First-principles data

Zn2SnGeO6 (C2/m, #12)
functional: SCAN
remark: doubtful: it includes the strain energy of another functional's geometry
mixing enthalpy with respect to C2/m ZnSnO3 and C2/m ZnGeO3: 6.991 meV atom⁻¹